First-principles data

| formula | space group | functional | remark | result |
|---|---|---|---|---|
| cubic Yb(110)/antiperovskite Sr3BiN(110) stack | - | r2SCAN+rVV10 with HSE06 band edges | this method failed a lab check: a barrier's change between two metals on one substrate | p-type Schottky barrier height -0.10 eV |
| Ac5Os2O12 | #12 | DFT (r2SCAN) | - | principal component of the electric field gradient at the osmium site -42.7 ×10²¹ V/m²; osmium electric field gradient (EFG) asymmetry parameter 0.81; Os NQCC (absolute value) 887 MHz; highest-frequency Os NQR line 490 MHz |